Calculated properties

transition-state theory on r²SCAN+rVV10 predicts that an isolated Co adatom on Ru(0001) (remark: this method missed its lab check on barriers) has a per-path rate constant for hopping in the lowest-barrier direction at 25 °C of 1.7e+09 s⁻¹, a per-path rate constant for hopping in the lowest-barrier direction at 100 °C of 7.6e+09 s⁻¹, a per-path rate constant for hopping in the lowest-barrier direction at 250 °C of 4.1e+10 s⁻¹ and a per-path rate constant for hopping in the lowest-barrier direction at 400 °C of 1e+11 s⁻¹.
PBEsol predicts that the Al atom adsorbed on Al/Cu-terminated CuAl(100) (C2/m phase) (ideally cut slab, termination of lowest surface energy, bulk cell with β = 125°) (remark: the same calculation in r2SCAN missed its lab check on pure metals' adatoms; this ideal face wouldn't be stable in equilibrium) has an energy barrier to migration parallel to [0-10] of 0.35 eV and a total activation energy of diffusion (E_form + E_mig) in the [0-10] direction, stoichiometric crystal at 300 °C of 0.66 eV.
optB88-vdW//r²SCAN+rVV10 gives the reaction Mo(cht)(CO)3 → Mo(cht)(CO)2* + CO (Mo(cht)(CO)3 = tricarbonyl(cycloheptatriene)molybdenum) on AlN(0001) with a mixed 3:1 NH2:NH3 termination, one group on every top Al atom (in-plane cell area 1.00 nm²) (remark: r2SCAN+rVV10 missed its lab check on barriers; the polar slab has an unscreened field) an activation energy from the adsorbed state of 1.70 eV and a transition-state energy referenced to the reactants at infinite separation of 0.87 eV.
HSE06 ΔSCF on r²SCAN+rVV10 geometries gives a surface O atom (bonded to Ga, and to Si of the adsorbate; 0.4 Å below the adsorbate-free surface's top heavy atom; one of 2 alike) beside the adsorbed product of the step O-H* + O-SiMe2(NMe2)* → (O)2SiMe2* + HNMe2 (earlier: SiMe2(NMe2)2 binds at O-H and loses NMe2 as HNMe2) on amorphous InGaZnO4 with a surface OH density of 6.9 nm⁻² (θ = 0.86 nm⁻²) (remark: its lab check passed, but had no case like this; one small patch, and a learned potential made the glass; the surface is metastable, as it has a lower form; the product may have lower forms) a BE(O 1s) relative to E_vac of the surface prior to adsorption (single-line experimental calibration) of 535.39 eV and a ΔBE(O 1s) vs. the substrate peak of 0.86 eV.
scalar-relativistic r²SCAN predicts that a pair of neutral Se and Br atoms in vacuum (lowest-energy electronic solution found, vs. two non-interacting atoms) (remark: not checked against measurements) has a two-body interaction energy at 2.2 Å separation of -2.575 eV.
optB88-vdW//rev-vdW-DF2 predicts that an adlayer of atomic N on Ir(211) (1.09 nm² cell) (remark: the surface itself rearranges) has an integral formation energy per adsorbate at 11.0 nm⁻², referred to gaseous N2 of 0.28 eV, an integral formation energy per adsorbate at 13.7 nm⁻², referred to gaseous N2 of 0.54 eV, an integral formation energy per adsorbate at 16.4 nm⁻², referred to gaseous N2 of 0.77 eV and an integral formation energy per adsorbate at 17.4 nm⁻², referred to gaseous N2 of 0.84 eV.
PBEsol predicts that the GaAs(110)-supported Cu_5 cluster (bare support) (lowest-energy geometry found, no chemical reaction with the support) (remark: the same calculation in r2SCAN+rVV10 missed its lab check; an atom lies within the surface; may include a change of the surface itself; rests on an intact structure that is metastable against reacting with the surface) has a single-atom removal energy, referenced to an isolated adatom on the surface of 0.84 eV.
r²SCAN-D4/SMD//B3LYP-D4 with 12 explicit outer waters gives the aqueous half-reaction [Ni(H2O)6]³⁺ + e⁻ ⇌ [Ni(H2O)6]²⁺ (remark: the method's mean absolute error on like measurements is 0.30 V) an E⁰ vs. standard hydrogen electrode of 1.96 V.
transition-state theory on ωB97M(2)//PBE0-D3(BJ) gives the gas-phase reaction Ge(OtBu)4 + H2S → Ge(OtBu)3(SH) + tBuOH (remark: not checked against measurements; the barrier from the reactants' complex may be much higher) a log10(k_obs/s⁻¹) under pseudo-first-order conditions, 100 Pa co-reactant, 200 °C of -10.4, a log10(k_obs/s⁻¹) under pseudo-first-order conditions, 100 Pa co-reactant, 300 °C of -8.2 and a log10(k_obs/s⁻¹) under pseudo-first-order conditions, 100 Pa co-reactant, 400 °C of -6.6.
r²SCAN+rVV10 gives the reaction Si-CH3 + HCl → Si-Cl + CH4 of one molecule with one Si-CH3 bond in porous organosilicate glass (SiCOH) with a CH3:Si ratio of 2:3 (Si27C18O45H54 model) (transition-state geometry for breaking one typical 1.83 Å bond joining the target Si (neighbors: 3 O, 1 C) to the leaving C (neighbors: 3 H, 1 Si, angles to this bond 110°, 111° and 111°)) (remark: the glass is a bond-switching model) an imaginary frequency ν‡ with the rest of the glass network frozen of 300 cm-1, an internuclear distance r between the attacked silicon and the leaving carbon of 2.14 angstrom, a distance of the molecule's chlorine atom from the attacked silicon atom of 2.62 angstrom, a distance between the Cl of the molecule and the transferred H of 1.83 angstrom and a distance between the leaving C and the transferred H of 1.22 angstrom.
ωB97X-D3(BJ) predicts that gaseous GaCl3(PMe3)⁻ (doublet, anion of: trichloro(trimethylphosphine)gallium) has a center-to-ligand Ga-Cl separation of 2.412 angstrom, a gallium–phosphorus distance of 2.449 angstrom, a θ(Cl–Ga–Cl) of 119 degrees and a chlorine–gallium–phosphorus angle of 84 degrees.
HSE06-D3(BJ)//r²SCAN+rVV10 predicts that the ligand transfer F* + SiHCl(CH3)2 → Cl* + SiHF(CH3)2, which hands Cl to a top Sn atom (originally bonded to 6 F) on SnF4(001) (1.65 nm² slab cell) (remark: not checked against measurements) has an adsorption energy E_ads prior to reaction, with negative values for exothermic adsorption of -0.28 eV, a reaction energy ΔE = E(separated products) − E(separated reactants) of -0.73 eV, a reaction energy from the separated reactants to the adsorbed products, before desorption of -1.20 eV and an E_des of the gaseous product of 0.47 eV.
optB88-vdW//rev-vdW-DF2 predicts that the reaction CHCHCHCHCHCHO* + O* → CHCHCHCHCHCO* + OH* on Rh(111) (remark: the same calculation in rev-vdW-DF2 missed its lab check) has an activation barrier with respect to the separately adsorbed reactants of 1.51 eV.
DD-RSH-CAM predicts that the point defect W_{Zn} in sphalerite ZnTe has a 300 K emission peak width (FWHM) for capture of a CBM electron by the +1 charge state of 0.26 eV.
B3LYP-D4/C-PCM with no outer waters predicts that [AsO2(HO2)(OH)]⁻ dissolved in water (tetrahedral, singlet, ligand bound by 1 O, protonated at O; ligand, in any protonation state: peroxide) has a r(As–O_lig) of 1.837 angstrom, a bond distance between arsenic and the oxo oxygen of 1.654 angstrom and an arsenic–hydroxide bond length of 1.779 angstrom.
r²SCAN+rVV10//rev-vdW-DF2 gives CH3C(C)CH3 adsorbed on the Al/Ni termination of NiAl(110) (remark: the same calculation in rev-vdW-DF2 missed its lab check) a formation energy relative to CH4(g) and H2(g) of 3.92 eV.